First-principles data

c-indium oxide, neutral vacant In site (site 1 of 2), calculated in a cell of 40 atoms
functional: DFT (r2SCAN)
cell spin magnetic moment: 3.001 μB
largest local magnetic moment (spin contribution): 0.317 μB

B5NP4 (space group Cm), neutral B vacancy (site 1 of 5), 30-atom cell
functional: DFT-PBEsol
remark: doubtful
cell spin magnetic moment: 0.102 μB
largest local magnetic moment (spin contribution): 0.017 μB

LaB2O4Cl (space group P-1), Ge substituting for B (site 1 of 2), 1 in 8
functional: DFT-PBEsol
cell spin magnetic moment: 1 μB
largest local magnetic moment (spin contribution): 0.130 μB

HfTiN2Cl2 (space group Pmm2), neutral vacant Cl site (next to 2 Ti), calculated in a cell of 24 atoms
functional: PBE+D3(BJ)
remark: doubtful: the moment doesn't fit the electron count, so bands are partly filled on this k-mesh
cell spin magnetic moment: 0.778 μB
largest local magnetic moment (spin contribution): 0.147 μB

CsK3Br4 (space group Im-3m), Se-on-Br substitution, doped with 12.5% selenium
functional: WC
cell spin magnetic moment: 1 μB
largest local magnetic moment (spin contribution): 0.866 μB

Ga3PAs2 (space group P3m1), neutral vacant Ga site (site 6 of 6), calculated in a cell of 36 atoms
functional: DFT-PBE
remark: doubtful
cell spin magnetic moment: 0.056 μB
largest local magnetic moment (spin contribution): 0.006 μB

Ga3AlO6 (space group R3), Hg-on-Ga substitution (site 1 of 3), site fraction 1/12
functional: DFT (LDA)
cell spin magnetic moment: 1 μB
largest local magnetic moment (spin contribution): 0.178 μB

rosiaite-type calcium metaantimonate, N-on-O substitution, doped with 2.08% nitrogen
functional: DFT (r2SCAN)
cell spin magnetic moment: 1 μB
largest local magnetic moment (spin contribution): 0.706 μB

LuYO3 (space group P3m1), Zr substituting for Lu, under +1% of biaxial strain in the (0001) plane, 1 in 6
functional: DFT-PBE
remark: doubtful: the moment doesn't fit the electron count, so bands are partly filled on this k-mesh
cell spin magnetic moment: 0.862 μB
largest local magnetic moment (spin contribution): 0.589 μB

titanium orthosilicate (space group F-43m), F-on-O substitution, doped with 6.25% fluorine
functional: vdW-DF2
cell spin magnetic moment: 1 μB
largest local magnetic moment (spin contribution): 0.686 μB

Sn2S3Te (space group Ima2), Sb-on-Sn substitution (next to 4 S and 2 Te), site fraction 1/8
functional: DFT (LDA)
remark: doubtful
cell spin magnetic moment: 0.001 μB
largest local magnetic moment (spin contribution): 0.000 μB

Cu2GaAlO4 (space group C2/m), Cd substituting for Al, under +2.4% of biaxial strain in the (10-10) plane, 1 in 4
functional: PW91
remark: doubtful: a missing or small moment may come from starting with too little spin, or none
cell spin magnetic moment: 0.000 μB
largest local magnetic moment (spin contribution): 0.000 μB